1. Br-doped ZnTe (F-43m, 6.25% of Te sites substituted, 1.1×10²¹ cm⁻³), regular array of uncharged dopant atoms, r2SCAN+rVV10-optimized cell of the undoped host, spin-orbit effects omitted: HSE06 on r2SCAN geometries (remark: not checked against measurements) number of delocalised electrons contributed per dopant 1, theoretical host bandgap before doping 2.283 eV
2. heavily Sb-doped diamond (Fd-3m, doping concentration 1.4 × 10²¹ cm⁻³, 0.781% of C lattice sites), periodic charge-neutral doping, pristine r2SCAN lattice constants, SOC not included: TASK on r2SCAN geometries (remark: not checked against measurements) number of delocalised electrons contributed per dopant 1
3. S-doped BP (F-43m, 6.7×10²⁰ cm⁻³, 1.56% of P sites substituted), periodic charge-neutral doping, pristine r2SCAN lattice constants, SOC not included: LAK on r2SCAN geometries (remark: not checked against measurements) number of delocalised electrons contributed per dopant 1
4. MgZnO₂ (Pmc2₁) with 3.12% Zr on the Mg site, 6.6×10²⁰ Zr atoms/cm³, chemically ordered alloy, periodic neutral impurities, r2SCAN lattice of the undoped host, spin-orbit coupling neglected: LAK on r2SCAN geometries (remark: not checked against measurements) number of delocalised electrons contributed per dopant 2